Calculated properties

amorphous form of InGaZnO4, Ga atom (bonded to 4 O; 3.60 Å from the defect) at an O vacancy (charge +2; the missing O was bonded to 2 In and 1 Zn; nearest metals In at 2.0 Å, In at 2.1 Å, Zn at 2.8 Å, Zn at 3.5 Å and Ga at 3.6 Å) by LAK on r2SCAN geometries (remark: such values missed their lab check; a learned potential made the glass; includes a lasting rearrangement of the glass; the sign means little, as η is near 1) => quadrupole coupling C_Q of ⁷¹Ga 14.2 MHz